First-principles data

PBEsol ΔSCF on r2SCAN+rVV10 geometries run on bare (111)-oriented copper surface, surface Cu atom (bonded to 9 Cu, and to Br of the adsorbate; level with the adsorbate-free surface's top heavy atom; one of 9 alike) beside reacted SbBr3 (split into Sb (on Cu) and 3 × Br (on Cu)), coverage 1.14 per nm² (remark: its lab check passed, but had no case like this; other products may be lower) finished: core-level Cu 2p3/2 binding energy (from the Fermi level, calibrated to one measured line) = 932.63 eV, core-level Cu 2p3/2 binding-energy shift (relative to the substrate's own line) = -0.18 eV